Simulation summary

| Formula | Space group | Case | Functional | Remark | Work function [eV] | lab value |
|---|---|---|---|---|---|---|
| Mo2CSi | P-6m2 | (11-20) surface, 4.4 Å film | r²SCAN+SOC | - | 4.2 | - |
| Ga$_2$La$_2$Mg | - | thin film exposing the (100) face, about 8 Å thick (on the ordered crystal's own axes), with Sn for the outermost Ga | r2SCAN meta-GGA | - | 2.9 | - |
| Zr$_5$Hf$_4$Mg | P4/mmm, no. 123 | (101)-oriented surface, 9.3 Å film | DFT (PBEsol) | - | 3.5 | - |
| TaNbC | P3m1 | (11-20) surface, 6.2 Å film | HSE06 hybrid DFT | - | 3.3 | - |
| CuRh$_3$Fe$_2$ | P$\bar{3}$m1, no. 164 | (10$\bar{1}$0)-oriented surface, 10.8 Å film | DFT (PBEsol) | - | 4.7 | - |
| In$_3$MgSr | I$\bar{4}$m2, no. 119 | (100)-oriented surface, 4.7 Å film | HISS | doubtful | 3.5 | - |
| Nb$_2$Ta$_5$ | - | thin film exposing the (101) face, about 10 Å thick ({710} on the underlying cubic axes), with Ti for the outermost Ta | HSE06 hybrid DFT | - | 3.5 | - |
| Ti$_2$Zr$_2$C$_3$ | C2/m, no. 12 | (001)-oriented surface, 15.8 Å film | HSE06 hybrid DFT | - | 3.4 | - |
| Al$_2$CoRu$_2$ | I4/mmm, no. 139 | (001)-oriented surface, 21.1 Å film | HISS | - | 3.3 | - |
| Ni$_4$CoSc$_5$ | P4/mmm, no. 123 | (110)-oriented surface, 8.8 Å film | r2SCAN meta-GGA | doubtful | 3.6 | - |
| Y2CuGa | Fm-3m | (110) surface, 7.4 Å film | r²SCAN+SOC | - | 3.7 | - |
| SnGa$_2$Au$_2$Sr | - | thin film exposing the (11$\bar{2}$0) face, about 9 Å thick, with Cu for the outermost Au | HSE06 hybrid DFT | - | 3.7 | - |
| TiMo | Pmmn | (010) surface, 4.4 Å film | r2SCAN meta-GGA | - | 4.5 | - |
| MnFe2Ni | P4mm | (110) surface, 3.4 Å film | r2SCAN meta-GGA | - | 4.5 | - |
| Al$_4$NiCoRu$_2$ | I4/mmm, no. 139 | (100)-oriented surface, 10.4 Å film | DFT (PBEsol) | - | 4.9 | - |
| Ag$_3$Au$_4$ | Immm, no. 71 | (110)-oriented surface, 11.7 Å film | DFT (PBEsol) | - | 5.0 | - |
| W$_4$Ta | I4/m, no. 87 | (100)-oriented surface, 14.2 Å film | r2SCAN meta-GGA | - | 4.4 | - |
| Cu$_7$Ni$_3$ | C2/m, no. 12 | (010)-oriented surface, 3.5 Å film | r²SCAN+rVV10 | - | 4.9 | - |
| NbTi$_2$Ge$_2$ | P4/mbm, no. 127 | (100)-oriented surface, 6.8 Å film | r²SCAN+D3(BJ) | - | 4.1 | - |
| Al$_2$Ga$_3$Y | P$\bar{3}$m1, no. 164 | (10$\bar{1}$0)-oriented surface, 15.7 Å film | r2SCAN meta-GGA | - | 4.2 | - |
| YFeCrSi2 | I-4m2 | (100) surface, 5.8 Å film | DFT (PBEsol) | - | 4.1 | - |
| Sn$_2$Pd$_3$Sc$_2$ | R3m, no. 160 | (11$\bar{2}$0)-oriented surface, 11.3 Å film | r2SCAN meta-GGA | - | 4.0 | - |
| 4H-Ag | P6$_3$/mmc, no. 194 | (11$\bar{2}$0)-oriented surface, 7.2 Å film | HSE06 hybrid DFT | doubtful | 4.0 | Ag (phase not stated): work function = 4.5 eV (approximate value, before Cs deposition) |
| Rh$_3$Ta | - | thin film exposing the (111) face, about 11 Å thick, with Pd for the outermost Rh | DFT (PBEsol) | - | 5.2 | - |